{"formula": "paraelectric Sn2P2S6", "xc": "HSE06", "electronic permittivity": 6.76, "refractive index": 2.60, "birefringence": 0.233, "reflectance below the gap": 0.198, "electronic polarisability [Å³ per formula unit]": 37.8, "observed": "Sn2P2S6 (Pc): refractive index 2.8 (single crystal, at 1313 nm)"}
{"formula": "tetragonal SnMgCu2S4", "sg": "I-42m, No. 121", "xc": "r2SCAN", "remark": "signs depend on the cell's orientation", "piezoelectric stress coefficient (e14) [C/m²]": -0.28, "piezoelectric stress coefficient (e36) [C/m²]": -0.15}
{"formula": "rhombohedral Sn4AuNi2", "sg": "R-3m, No. 166", "xc": "PBEsol with spin–orbit coupling", "plasma energy [eV]": 5.7, "root mean square Fermi speed [×10⁶ m/s]": 0.78, "states of both spins at Fermi level [per eV per atom]": 0.40, "electron phonon coupling lambda": 0.30, "transport electron phonon coupling": 0.30, "phonon energy below which half of the transport coupling lies [meV]": 13}
{"formula": "triclinic GaIn2MnO6", "sg": "P1, No. 1", "xc": "r2SCAN+U and HSE06", "remark": "signs depend on the cell's orientation", "piezoelectric strain coefficient (d31) [pC/N]": -1.0, "piezoelectric strain coefficient (d32) [pC/N]": 2.4, "piezoelectric strain coefficient (d33) [pC/N]": -8.3, "piezoelectric strain coefficient (d34) [pC/N]": -8.4, "piezoelectric strain coefficient (d35) [pC/N]": -3.0, "piezoelectric strain coefficient (d36) [pC/N]": -0.5}
{"formula": "tetragonal PtEu2BaO5", "sg": "P-4b2, No. 117", "xc": "r2SCAN", "formation energy [eV per atom]": -2.58}
{"formula": "tetragonal ZrBa2S4", "sg": "I4/mmm, No. 139", "xc": "r2SCAN and r2SCAN+rVV10", "electronic permittivity": 6.43, "ionic permittivity": 30.2, "refractive index": 2.54, "birefringence": 0.136, "reflectance below the gap": 0.189, "electronic polarisability [Å³ per formula unit]": 29.8}
{"formula": "Mg3Ta2O8", "sg": "Cmce", "case": "at 300 K", "xc": "r2SCAN", "lattice thermal conductivity [W/(m K)]": 8.4, "isotopically pure lattice thermal conductivity [W/(m K)]": 8.4, "lattice thermal conductivity in 100 nm grains [W/(m K)]": 4.7, "lattice thermal diffusivity [mm²/s]": 3.3, "isochoric heat capacity [MJ/(m³ K)]": 2.55, "heat capacity weighted anharmonic linewidth percent of frequency": 1.9}
{"formula": "trigonal In3Pd2", "sg": "P-3m1, No. 164", "xc": "r2SCAN", "resistivity at 300 K (a) [μΩ cm]": 7.8, "resistivity at 300 K (c) [μΩ cm]": 12}
{"formula": "monoclinic SmRbP4O12", "sg": "C2/c, No. 15", "xc": "r2SCAN", "strongest infrared line [cm-1]": 991, "strongest infrared line's intensity [km/mol]": 2467, "total infrared intensity [km/mol]": 12969, "highest polar longitudinal frequency [cm-1]": 1353}
{"formula": "monoclinic SrFePO4F2", "sg": "P21/c, No. 14", "xc": "r2SCAN+U", "rms displacement along one axis at 298 K (Sr) [Å]": 0.106, "rms displacement along one axis at 298 K (Fe) [Å]": 0.073, "rms displacement along one axis at 298 K (P) [Å]": 0.071, "rms displacement along one axis at 298 K (O) [Å]": 0.099, "rms displacement along one axis at 298 K (F) [Å]": 0.099}
{"formula": "orthorhombic AuP", "sg": "Imma, No. 74", "xc": "r2SCAN with spin–orbit coupling", "remark": "The undoped crystal's own electrons and holes change the coefficient by 10 μV/K or more up to 10¹⁸ per cm³ at 600 K and up to 10¹⁹ at 900 K, and the second set's often at heavier doping and lower temperature too. Those values hang on the gap, and on giving electrons and holes the same relaxation time. r2SCAN usually makes a gap too narrow. HSE06 gives these bands a gap of 1.19 eV", "undoped carriers of each sign (600 K) [per cm³]": 4.7e+16, "undoped carriers of each sign (900 K) [per cm³]": 1.1e+18}
{"formula": "triclinic ZnC8O4F4·4H2O", "sg": "P-1, No. 2", "case": "hole transport", "xc": "r2SCAN with spin–orbit coupling", "remark": "The holes are so heavy that they may hop rather than move in bands, which the calculation assumes", "Seebeck coefficient at 900 K (doping 1e+18 per cm³) [μV/K]": 788, "Seebeck coefficient at 900 K (doping 1e+19 per cm³) [μV/K]": 590, "Seebeck coefficient at 900 K (doping 1e+20 per cm³) [μV/K]": 391, "Seebeck coefficient at 900 K (doping 1e+21 per cm³) [μV/K]": 188}